Calculated properties

H-transfer step from adsorbed MoH(CO)₂ to the Mo(110) surface, MoH(CO)₂* → Mo(CO)₂* + H*
functional: rev-vdW-DF2
remark: this method missed its lab check
activation barrier relative to the adsorbed reactant: 0.23 eV

diamond cubic Si in Fd-3m, Cuᵢ, at the global minimum of its migration energy profile
functional: HSE
remark: the same calculation in r2SCAN missed its lab check
defect relaxation volume in charge state +1 at EF = E_VBM: 6.3 Å³
relaxation volume in charge state +1 with the Fermi level at the conduction band minimum: 3.4 Å³

alpha-quartz SiO₂, Fᵢ
functional: DD-RSH-CAM
remark: a lower state may be missing; the host's gap may be too wide; this method missed its lab check
charge-state transition level (1−/0) referenced to the VBM: 4.43 eV
charge-state transition level (1−/0) under the CBM: 6.49 eV

V_O–2H complex near the interface of a-HfO₂ on a-In₃GaZn₂O₈, in the amorphous In₃GaZn₂O₈, 0.5 Å away from interface 1
functional: HISS
remark: one site in one model; not checked against measurements
binding energy against dissociation into 2 free H atoms (positive = bound), at EF = EC of amorphous In₃GaZn₂O₈: 4.07 eV

anatase TiO₂ in I4₁/amd, Mnᵢ migration, path: the lowest for long-range travel, charge +3
functional: HSE
remark: the supercell may bias an open shell's anisotropy; not checked against measurements
dE_m/dε for in-plane biaxial strain, (001) plane (ε > 0 in tension): 44 meV/%
min. dE_m/dε over orientations (uniaxial stress ∥ [100], tensile ε > 0): -55 meV/%
maximum strain derivative of the migration barrier over orientations, uniaxial stress along [100] (tensile strain positive): 90 meV/%

hcp Ru in P63/mmc, Ga migration by the vacancy mechanism, path: the lowest for long-range travel, on Ru's site, paired with a vacancy of Ru
functional: GGA-PBEsol
remark: a rival form or path lies close; this method missed its lab check
volume of migration, defined as +∂Em/∂p: 1.9 Å³
dE_m/dε for in-plane biaxial strain, (001) plane (ε > 0 in tension): -68 meV/%
min. dE_m/dε over orientations (uniaxial stress ∥ [100], tensile ε > 0): -64 meV/%
maximum strain derivative of the migration barrier over orientations, uniaxial stress along [100] (tensile strain positive): 52 meV/%

a free-standing (100) film of 5 cation layers cut from θ (C2/m) Al2O3, indexed on a 11.8 × 2.9 × 5.6 Å cell, bare
functional: HSE06 on r²SCAN+rVV10 geometries
remark: not checked against measurements; the k-mesh can miss a band edge
E_vac − E_VBM at the surface with the higher E_vac: 9.35 eV
depth of the valence band maximum below the lower of the two surface vacuum levels: 6.68 eV
electron affinity (EA) at the higher-vacuum-level face: 4.38 eV
electron affinity (EA) on the lower-vacuum-level side: 1.71 eV
computed energy band gap (counting any surface states): 4.98 eV

isolated neutral Ne–W atom pair, lowest-energy electronic solution found, interaction potential in units of the bare nucleus–nucleus Coulomb energy
functional: scalar-relativistic r²SCAN
remark: not checked against measurements
screening function Φ(R = 0.6 Å): 0.0330
screening function Φ(R = 0.7 Å): 0.0217

an extra Al atom in amorphous MgAl2O4, charge +3, mean over cells
functional: r²SCAN
remark: not checked against measurements; a learned potential made the glass; a lower path may be missing
activation barrier for moving 10 Å from the ground-state site: 3.60 eV

SiI₂N(CH₃)₂(ads) → N(CH₃)₂(ads) + SiI₂(ads) on hexagonal MoSi₂(10-11) (Si termination)
functional: rev-vdW-DF2
remark: the barrier may be too low, as DFT didn't follow the whole path
N-Si separation at the saddle point for the dissociating bond: 2.82 Å
magnitude of the imaginary vibrational wavenumber at the saddle point, slab kept rigid: 71 cm⁻¹
transition-state net Bader charge of the adsorbate: -0.76 e
ΔE_ZPE‡ for the forward reaction: -0.04 eV

HCl adsorbed on bare GaP(110), coverage 0.80 per nm², intact
functional: ωB97M-V//r²SCAN+rVV10
remark: the same calculation in r2SCAN+rVV10 missed its lab check; at best metastable, as a reacted form is lower in r2SCAN+rVV10
adsorption energy, defined as E(adsorbate/surface) − E(surface) − E(free adsorbate): -0.37 eV

a-InGaZnO₄ model prepared by cooling at 3 K/ps, Ga atom (bonded to 5 O; 2.43 Å from the defect) at interstitial H (charge -1; as a hydroxyl; nearest metals Ga at 2.4 Å, Ga at 2.4 Å, In at 2.6 Å, In at 2.7 Å and In at 2.9 Å)
functional: LAK on r²SCAN geometries
remark: such values missed their lab check; a learned potential made the glass; metals trap two of the electrons, and in HSE06 such forms are almost never as stable as charge +1
NQCC C_Q for Ga-71: -16.5 MHz

O₂ on clean Ta-terminated θ-TaN(0001), coverage 1.12 per nm², reacted: split into 2 × O (on Ta), 1 O-O bond opened
functional: rev-vdW-DF2
remark: the same calculation in r2SCAN+rVV10 missed its lab check; the surface is metastable, as it has a lower form
reactive adsorption energy E_ads vs. gas-phase adsorbate (more negative = stronger binding): -11.07 eV

wurtzite AlN in P6₃mc, Hᵢ-Hᵢ, charge 0, C3v symmetry, local vibrational mode: the highest of 3, mainly a stretch of H-H
functional: RPBE at r²SCAN's lattice
harmonic vibrational wavenumber: 4171 cm⁻¹

a-SiO₂ with OH:Si = 1:6 (Si₃₆O₇₅H₆ cell), reaction Si-OH + NH3 → Si-NH2 + H2O of one molecule with one Si-OH bond, one representative site: d(Si–O) = 1.61 Å, ∠Si–O–H = 123°, attacked Si neighbors 4 O, leaving O neighbors 1 H + 1 Si
functional: r²SCAN+rVV10
remark: this method missed its lab check on reaction energies; the glass is a bond-switching model
ΔGr (byproduct removed to the gas phase, T = 25 °C, pi = 1 bar for every gas): 0.43 eV
ΔGr (byproduct removed to the gas phase, T = 400 °C, pi = 1 bar for every gas): 0.37 eV
ΔGr (byproduct removed to the gas phase, T = 900 °C, pi = 1 bar for every gas): 0.29 eV

bare Cu(111), ordered monolayer of the phosphonic acid C11H26NO3P (R-PO(OH)2 → RPO3H* + ½ H2, R = 11-aminoundecyl), 5.21 molecules per nm², 2 per cell
functional: optB88-vdW on rev-vdW-DF2 geometries
remark: not checked against measurements
reaction energy per molecule relative to the uncoated surface and gas-phase molecules (negative = favorable): -2.79 eV

gas-phase dissociation Mo(NtBu)(NH2) → Mo(NtBu) + NH2
functional: B2GP-PLYP-D3(BJ)//ωB97X-D3(BJ)
remark: not checked against measurements; a ground state's spin is unsure; spin-contaminated
BDE(0 K): 4.06 eV

gas-phase reaction InCl3(py) → InCl3 + pyridine, py: pyridine
functional: ωB97M-V//PBE0-D3(BJ)
remark: this method missed its lab check
reaction enthalpy for bond cleavage at 298 K: 135.9 kJ/mol
ΔrG (298 K, 1 bar): 91 kJ/mol
ΔrG (500 K, 1 bar): 57 kJ/mol
ΔrG (700 K, 1 bar): 25 kJ/mol

outward diffusion of O at the Ni/Si-terminated NiSi(111) surface, axes b < a < c, the most weakly bound atom of an adsorbed layer of 5.2 O atoms/nm² (4 per cell), with the others left on the surface, from its most stable site up to 2.15 Å deep to that on the surface
functional: RPBE + harmonic transition-state theory on rescaled rev-vdW-DF2 geometries and vibrations
remark: not checked against measurements; the layer reconstructs the surface, and other reconstructions may be lower; rough, as the saddle is mainly a motion of other atoms; the saddle leads to a state with a displaced host atom
log₁₀(k/s⁻¹) at 200 °C: 8.3
log₁₀(k/s⁻¹) at 300 °C: 9.1
log₁₀(k/s⁻¹) at 400 °C: 9.8

free-standing (011) slab of polar orthorhombic (Pca21) HfO₂ with 8 cation layers, c-axis polarization, substitution of 2 F for one O on both sides of the slab (1 per side, cell area 37 Å²)
functional: one-shot HSE06 on r²SCAN+rVV10 orbitals and geometries
remark: not checked against measurements; it may have no barrier to the lower form; only metastable; the k-mesh can miss a band edge
IP of the P+ surface: 7.91 eV
ionisation potential at the negatively polarised face: 9.23 eV
electron affinity χ of the positively poled surface: 2.80 eV
electron affinity of the negative polar surface: 4.12 eV
computed energy band gap (counting any surface states): 5.11 eV

an isolated pair of neutral Cl and Cr atoms, lowest electronic state found, relative to the separate atoms
functional: scalar-relativistic CCSD(T)
remark: not checked against measurements
energy relative to the separated atoms at R = 0.2 Å: 7854.3 eV
energy relative to the separated atoms at R = 0.25 Å: 5009.9 eV
energy relative to the separated atoms at R = 0.3 Å: 3284.3 eV
energy relative to the separated atoms at R = 0.35 Å: 2239.8 eV
energy relative to the separated atoms at R = 0.4 Å: 1576.7 eV
energy relative to the separated atoms at R = 0.45 Å: 1138.4 eV

breakdown of Ti(NH₂)(HI)I₂ already adsorbed on N/Ti-terminated TiN(100) into Ti(NH₂)I₂* and HI*
functional: optB88-vdW//rev-vdW-DF2
remark: this method puts whole depositions too far uphill; a bond is so stretched that an adsorbate may be little more than its pieces
reaction energy with each species adsorbed separately: 0.12 eV

H_i in a-In-Ga-O (In:Ga = 2:1), average over 3 sites with 1 In around the site
functional: HSE
remark: a learned potential made the glass; not checked against measurements; in r2SCAN it would probably ionise first at some sites
ΔE‡ of the lowest-barrier H hop among metals, defect charge -1: 0.64 eV

Ta adatom on freestanding h-BN (monolayer) with a four-atom pore, made by removing one N and its three neighbours, with each of the 6 rim atoms capped by a single H
functional: rev-vdW-DF2 on r²SCAN+rVV10 geometries
remark: the same calculation in r2SCAN+rVV10 missed its lab check; a lower state that displaces an atom of the sheet isn't counted
binding strength at the deepest site, measured from the isolated atom (positive if bound): 1.04 eV
most favourable site energy, adatom on the perfect sheet taken as zero: -0.38 eV